Computed values

Formula; Symmetry; Case; Theory; Remark; Result
interstitial O near the interface of HfO2 on GaN(0001); -; 0.3 Å into the GaN from interface 1, the Ga face, (0001), of GaN against HfO2, bonded to 1 Ga + 1 N at charge 0, bonded to 1 Ga + 2 Hf at charge -2; TASK; "one site in one model; the defect moves or rebonds away from this site; its depth differs with its charge; the same calculation in HSE06 missed its lab check"; effective correlation energy U for defect charge q = -1 -1.12 eV
bare GaN(10-10); -; Cl atom (bonded to Ga of the surface) of reacted AlCl3 (split into AlCl2 (on Ga and N) and Cl (on Ga)), coverage 1.01 per nm²; r2SCAN+rVV10; other products may be lower; "Cl–Ga(surf) bond length 2.22 Å; z − z(top heavy atom of the adsorbate-free surface) 2.0 Å"
Ca-substituted InP (F-43m, 3.12% Ca occupancy on the In site, 6.1×10²⁰ cm⁻³); -; periodic doping, neutral charge state, lattice vectors held at pristine r2SCAN+rVV10 values, SOC off; HSE06 on r2SCAN geometries; not checked against measurements; M_rms·V_cell for dopant scattering of holes (q = 0.53 Å⁻¹, states 0.23 eV from E_v) 43 eV Å³
β-Si3N4(0001) with 6.0 NH2 and 6.0 NH per nm²; -; "band of the rock of NH2 bonded to Si (mixed with the antisymmetric Si-N stretch of NH bonded to two Si; the 3rd highest in wavenumber of 3 such; one mode per cell) at the reacting site before the step N-H* + N-Hf(NH2)3* → (N)2Hf(NH2)2* + NH3 (earlier: HfCl4 binds at N-H and loses Cl as HCl, then NH3 replaces the grafted group's Cl with NH2, releasing HCl (three times)), 1.5 nm² cell"; rev-vdW-DF2; "such values missed their lab check in r2SCAN+rVV10; less sure, as it couples to atoms that were held"; harmonic frequency 866 1/cm
a-InGaZnO (In:Ga:Zn = 3:1:1); -; "Zn atom (bonded to 4 O; 3.99 Å from the defect) at interstitial H (charge -1; as H on metal; nearest metals Zn at 1.6 Å, Ga at 1.8 Å, In at 3.1 Å, In at 3.3 Å and In at 3.3 Å)"; HSE06 on r2SCAN geometries; "such values missed their lab check; a learned potential made the glass; usually not the lowest form at this charge"; nuclear quadrupole coupling constant C_Q of ⁶⁷Zn 23.2 MHz
Ru (ruthenium); P6_3/mmc, #194; periodically ordered alloy containing 1 Li_Ru per 16 Ru lattice sites, neutral Ru15Li supercell, space group P-6m2, uniaxial tension along [0001], all other stress components relaxed; r²SCAN; run without spin, though a magnetic state lies lower at the highest stress; "spacing of the Ru-Ru neighbours stretched most by the load at 0% strain in tension 2.637 Å; spacing of the Ru-Ru neighbours stretched most by the load at 1% strain in tension 2.654 Å; spacing of the Ru-Ru neighbours stretched most by the load at 2.5% strain in tension 2.681 Å; spacing of the Ru-Ru neighbours stretched most by the load at 5% strain in tension 2.736 Å; spacing of the Ru-Ru neighbours stretched most by the load at 7.5% strain in tension 2.825 Å; spacing of the Ru-Ru neighbours stretched most by the load at 10% strain in tension 2.939 Å"
beta-gallium oxide; C2/m, #12; nearest-neighbor H_i–Ca_Ga pair, charge +1, spin 1/2, on the Ga site with 6 O at a mean 2.00 Å, about C1 symmetry, nucleus: O with 2 Ga at 1.90 to 2.07 Å and 1 Ca at 2.31 Å, with the most spin; HSE06; -; local p-channel spin population (PAW-sphere projection) 0.675 electrons
quartz (silica); P3_221, #154; nearest-neighbor S_O–F_O pair, charge 0, spin 1/2, about C1 symmetry, nucleus: F with 1 Si at 1.58 Å, part of the defect, 2.88 Å from the atom with the most spin; HSE06; "this charge is never the stable one; in a test radical the isotropic part was over 25% off the all-electron value"; "¹⁹F isotropic hfc constant -2.71 MHz; anisotropic ¹⁹F hyperfine constant b (A∥ = a + 2b) 1.23 MHz"
p(2×2)-O/Ir(111) (0.25 ML, fcc hollow); -; "surface Ir atom (bonded to 9 Ir, and to Si of the adsorbate; 1.2 Å below the adsorbate-free surface's top heavy atom) beside intact adsorbed SiH3, adsorption density 0.98 nm⁻²"; r2SCAN ΔSCF on r2SCAN+rVV10 geometries; "its lab check passed, but had no case like this; at best metastable, as a reacted form is lower"; "Ir 4f7/2 BE (vs. E_F, one-point calibration to experiment) 60.22 eV; XPS chemical shift of Ir 4f7/2 from the substrate component -0.59 eV; ΔBE_initial(Ir 4f7/2) vs. substrate peak -0.80 eV; core-hole screening contribution to the Ir 4f7/2 BE shift relative to the substrate signal 0.21 eV"
missing O atom near the interface of noncrystalline SiO2 with the β-Ga2O3(-201) surface; -; 5.1 Å into the amorphous SiO2 from interface 1, total charge 0, reaction: Si-Si + H2 → Si-H + H-Si; r²SCAN; "one path at one site in one model; not checked against measurements"; E_TS − E_FS 2.55 eV
AlN(10-10) with all top-layer Al and N atoms singly terminated by OH and H, respectively; -; etch step *Al + *NH + HF(g) + HF(g) → *Al-F + *NH-H + HF(g) (HF splitting its H-F bond over Al and NH, with a second HF as the proton's relay), 0.93 nm² slab model; HSE06-D3(BJ)//r2SCAN+rVV10; "not checked against measurements; other bonds change too; the surface is metastable, as it has a lower form"; "ΔE (separated reactants → separated products) 0.05 eV; energy change on forming the adsorbed products from the separated reactants -0.63 eV; desorption energy of the gas-phase product 0.68 eV"
zincblende indium phosphide; F-43m, #216; nearest-neighbor O_P–Mg_In pair, charge 0, C3v symmetry, local vibrational mode: the highest of 4, shared by the defect's Mg and O; HSE06 at r2SCAN's lattice; may lie within the host's longitudinal optical band; harmonic vibrational frequency (64-site supercell, single k-point) 358 1/cm
a-InGaZnO (In:Ga:Zn = 5:1:6); -; "Ga atom (neighbours O at 1.81, 1.89 and 1.89 Å; H at 1.62 Å; nearest metal In at 3.04 Å; 1.62 Å from the defect) at an O vacancy holding one H (charge 0; as H on metal; the missing O was bonded to 1 In, 1 Ga and 1 Zn; nearest metals Ga at 2.0 Å, In at 2.1 Å, Zn at 2.5 Å, Zn at 3.3 Å and Zn at 3.7 Å)"; HSE06 on r2SCAN geometries; "not checked against measurements; a learned potential made the glass; it may ionize in a larger cell; this method's Ga and In couplings were 30 to 70% too small in two measured radicals; the isotropic part lacks core polarization; this form is never the stable one in HSE06"; "Ga-69 isotropic HFCC 172 MHz; smallest-magnitude ⁶⁹Ga A-tensor principal value 158 MHz; principal ⁶⁹Ga HFCC (middle in magnitude) 160 MHz; largest-magnitude ⁶⁹Ga A-tensor principal component 196 MHz"
monoclinic hafnium oxide; -; nearest-neighbor H_i–Y_Hf pair, charge +1, spin 1/2, about C1 symmetry, nucleus: Hf with 7 O at 2.04 to 2.23 Å, 2.14 Å from the atom with the most spin; PBEsol on HSE06 geometries; the isotropic part lacks core polarization; "isotropic component of the ¹⁷⁷Hf hyperfine tensor -12.6 MHz; axial part (A∥ − A_iso)/2 of the ¹⁷⁷Hf hyperfine tensor -0.40 MHz"
diamond cubic silicon; -; nearest-neighbor Cr_i–Au_Si pair, total spin moment of 3 μB in the 0 charge state and 4 μB in the -1 charge state; HSE06; "from an extrapolated curve; such barriers missed their lab check, and real ones can be far lower"; "classical activation energy for electron capture at charge 0, from the CC diagram 0.00 eV; classical hole-capture energy barrier from the crossing of the configuration-coordinate curves, initial charge -1 1.56 eV"
gaseous SnCl3(OMe); -; name: trichloro(methoxo)tin; binary-encounter-Bethe (BEB) theory on G0W0 levels//ωB97X-D3(BJ); this method missed its lab check; maximum total electron-impact ionization cross section 17.7 Å²
a-InGaZnO4 terminated by OH at an areal density of 6.9 nm⁻²; -; "band of the bend of OH bonded to Ga and In (the 3rd highest in wavenumber of 4 such; one mode per cell) at the reacting site before the step O-SiH2(NEt2)* + H2O → O-SiH2(OH)* + HNEt2 (earlier: SiH2(NEt2)2 binds at O-H and loses NEt2 as HNEt2), A_cell = 1.2 nm²"; rev-vdW-DF2; "not checked against measurements; one small patch, and a learned potential made the glass"; absolute IR intensity A per cell (E-field perpendicular to the surface) 6.0 km/mol
cubic yttrium oxide; -; Ni_Y, Y site in a shell of 6 O, mean radius 2.28 Å, charge states -1 and -2 with net moments of 2 μB and 1 μB respectively, the -1 state being metastable; r²SCAN; "one vibration describes it poorly; the host also self-traps holes; from an extrapolated curve; such barriers missed their lab check, and real ones can be far lower"; "classical hole-capture energy barrier from the crossing of the configuration-coordinate curves, initial charge -2 1.21 eV; activation barrier for capture of a hole at charge -2, Marcus model 0.59 eV"
hexagonal V2AlC (vanadium aluminum carbide); P6_3/mmc, #194; Ga_i; RPBE on r2SCAN geometries; not checked against measurements; E_sol(Ga) vs. bulk Ga 3.07 eV
protolytic cleavage of a ligand from GaF3 by HN(CH3)2 yielding Ga(N(CH3)2)F2 and HF in the gas phase; -; -; collision-limit rate theory on r2SCAN-D4//ωB97X-D3(BJ); "the same calculation in ωB97M-V missed its lab check on rates; no saddle was found, and the real rate may be far lower; the pair may be trapped as a complex"; "upper bound on log10 k_HPL at 100 °C (k in cm³/molecule/s) -13.5; upper bound on log10 k_HPL at 200 °C (k in cm³/molecule/s) -12.7; upper bound on log10 k_HPL at 300 °C (k in cm³/molecule/s) -12.2; upper bound on log10 k_HPL at 400 °C (k in cm³/molecule/s) -11.9"
polar orthorhombic (Pca21) Hf0.5Zr0.5O2; -; (101) film at +3% biaxial strain, one quasi-random Hf16Zr16O64 cell, uniform polarization reversal with the polar and spacer layers swapping roles; r2SCAN+rVV10; -; "mean displacement of the anion sublattice relative to the cation sublattice 0.489 Å; effective charge of an anion over its travel -1.91 e"
HfZrO4; Cmmm; La on Zr's site; r²SCAN; -; number of singly occupied orbitals in the +1 charge state 0.0
diffusion of the pair of substitutional C and a vacancy on Si sites along the (011) twin boundary in C54 TiSi2; -; cell setting with a < b < c; GGA-PBEsol; not checked against measurements; "migration energy barrier in the [100] direction 1.24 eV; migration energy barrier in the [01-1] direction 0.97 eV; minimum migration barrier over directions, relative to the bulk value -0.25 eV; migration barrier in the easiest direction minus the bulk's, plus the segregation energy -0.43 eV"
clean Si0.5Ge0.5(100)-p(2×2) with buckled dimers; -; "surface Ge atom (bonded to 3 Si, and to Ta of the adsorbate; 0.4 Å below the adsorbate-free surface's top heavy atom) beside intact adsorbed TaCl5, adsorption density 0.82 nm⁻²"; PBEsol ΔSCF on r2SCAN+rVV10 geometries; "its lab check passed, but had no case like this; one random arrangement of the alloy; partly dissociated, with a bond stretched by over 18%; a 3p hole stands in for the 3d one"; "Ge 3d5/2 core ionization energy (relative to the vacuum level of the surface with no adsorbate, calibrated using one experimental peak) 33.71 eV; XPS chemical shift of Ge 3d5/2 from the substrate component -0.22 eV"
regular silicon-silicon bond near the interface of SiO2 with (001) silicon (structural model 2); -; 1.9 Å into the Si from interface 1, total charge 0, reaction: Si-Si + NH3 → Si-NH2 + H-Si; RPBE; "one path at one site in one model; an end point may not be fully relaxed; more than one step, with one saddle converged; not checked against measurements"; energy at the top of the minimum-energy path relative to the unreacted neutral site and isolated NH3 2.68 eV
(2×1)-reconstructed Ge(100) carrying one H on every dimer atom and 2.3 adsorbed HCl/nm²; -; removal of one surface atom as GeCl2(g), A = 1.28 nm² per surface cell; HSE06//r2SCAN+rVV10; "not checked against measurements; a rebuilt layer, which a real surface needn't reach; an upper bound"; ΔE_removal at the most favorable site found, with any ligands drawn from the surface 2.23 eV
the aqueous cleavage of the Ti-N bond of TiF3-NHTi(OH)3 (a cluster model of the oxidised surface of a nitride of Ti) by acid hydrolysis with H3O⁺; -; 3 further explicit waters, etchant at 1 mol/L, hydrolysis; ωB97M-V/SMD//B3LYP-D4; "this method missed its lab check; includes the metal's uptake of water; the metal may hold too few waters; forms with a further bridge, which can be much lower, were left out"; "Gibbs free energy of the reactant complex relative to the separated reactants at 25 °C -87.6 kJ/mol; ΔG(TS) relative to separated reactants (Ti–N bond breaking, H transfer, 25 °C) -47.6 kJ/mol; Gibbs free energy of the product complex relative to the separated reactants at 25 °C -142.6 kJ/mol"
rutile titanium dioxide; P4_2/mnm, #136; Co_Ti, total spin moment of 3 μB in the +2 charge state and 2 μB in the +1 charge state; HISS; "the same atoms are lower as another defect; one charge is never the lowest (negative U); depends on the cell's size; the host itself traps this carrier about as well; this method missed its lab check"; "ε(1+/2+) − E_v 1.04 eV; E_c − ε(1+/2+) 3.11 eV"
theta-Al2O3; C2/m; N on O's site next to interstitial H, charge 0, at a 3-fold site of O, Cs symmetry; HSE06 at r2SCAN's lattice; -; "H–N bond length at the defect 1.010 Å; H···O distance from the defect H atom to the nearest acceptor it points toward 2.223 Å"
reaction Ti(CH3)Cl3* → Ti(CH2)Cl3* + H* on Al-terminated γ-TiAl(110) precovered with 6.6 C2H5 per nm²; -; lateral cell area: 1.37 nm²; RPBE//rev-vdW-DF2; "the surface itself rearranges; an adsorbed state may be short-lived; the layer rearranges into a higher form than its reference, and a lower one may exist; may include a further rebuilding of the surface; the reactant is unbound in this method, so this means little"; transition-state energy relative to the adsorbed reactant 3.66 eV
TiN (100) surface, bare before adsorption, with 5.6 × 10¹⁴ I atoms/cm² adsorbed; -; removal of one surface atom as TiI(g), A = 0.71 nm² per surface cell; RPBE//r2SCAN+rVV10; "not checked against measurements; an upper bound"; ΔE_removal at the most favorable site found, with any ligands drawn from the surface 6.40 eV
Si2H6* scission to SiH3SiH2* + H* over Ni-terminated δ-phase Ni2Si (100) (lattice axes b < a < c) carrying 2.9 preadsorbed PF3 per nm²; -; lateral cell area: 1.05 nm²; harmonic transition-state theory on RPBE//rev-vdW-DF2; "the layer rearranges into a higher form than its reference, and a lower one may exist; it may split as it lands"; "log10(k_f/s⁻¹) at 200 °C 13.0; log10(k_f/s⁻¹) at 300 °C 13.0; log10(k_f/s⁻¹) at 400 °C 13.0"